DFT results

TASK gives interstitial H near the interface of amorphous HfO2 on amorphous SiO2 (4.0 Å into the amorphous SiO2 from interface 2, bonded to 1 O at charge +1, bonded to 1 Si at charge -1) (remark: one site in one model; a metastable level in HSE06; includes a wider rearrangement of the stack; its depth differs with its charge; the same calculation in HSE06 missed its lab check) an E_t − E_v (0/-1), a-HfO2 of 2.39 eV.
HSE06 gives O interstitial near the amorphous HfO2/amorphous In3GaZn2O8 interface (a-HfO2 side, 5.9 Å from interface 1, nearest neighbors 2 Hf and 1 O (q = +2), 3 Hf (q = -2)) (remark: one site in one model; the glass itself may hold the carrier; includes a wider rearrangement of the stack; the defect moves or rebonds away from this site; not converged with the cell's size; this method missed its lab check) an E_t − E_v (0/-2), a-HfO2 of 1.94 eV and an E_c − E(0/-2), amorphous HfO2 of 3.61 eV.